Simulation summary

When SiH$_{3}$SiH$_{2}$ adsorbed on (112)-oriented, Si-terminated tetragonal WSi$_{2}$ after prior adsorption of 12.9 O atoms/nm² (A = 1.24 nm²) is calculated with rev-vdW-DF2 (remark: the surface itself rearranges; may include a further rebuilding of the surface), the shortest Si_ads–Si_surf distance is 2.42 Å, the max. Si-H bond length (adsorbate) is 1.58 Å and the adsorbate Si–Si bond length is 2.36 Å.